HSE06 (on a learned potential's structures, which DFT didn't relax again where its forces were small, with any size correction from that potential's own relaxations, and in HSE06's lattice) predicts that Mg7Zn3Ni5O15 [Imm2, No. 44] (remark: here with no correction for the supercell's size) has an O vacancy migration barrier along the lowest-energy path (HSE06) of 1.66 eV.
HSE06 (on a learned potential's structures, which DFT didn't relax again where its forces were small, with any size correction from that potential's own relaxations, and in HSE06's lattice) gives Al4V2O9 [P-3c1, No. 165] (remark: here with no correction for the supercell's size) an O vacancy migration barrier along the lowest-energy path (HSE06) of 1.13 eV.
a search for hops corrected in HSE06 (with a learned potential, which alone relaxed some or all structures) predicts that Al3BO6 [Pnma] (ion: O, by: vacancy, directions: 1) (remark: here with no correction for the supercell's size) has an O vacancy migration barrier along the lowest-energy path (HSE06) of 1.92 eV.